First-principles data

Ruddlesden-Popper Ba3Hf2O7, (001) film at -2% biaxial strain, space group Ccce by r2SCAN+rVV10 (remark: not checked against measurements; its symmetry isn't settled) → energy cost of straining the stress-free cell 161.5 meV per formula unit, average in-plane stress σ_avg (> 0 for tension) -7.1 GPa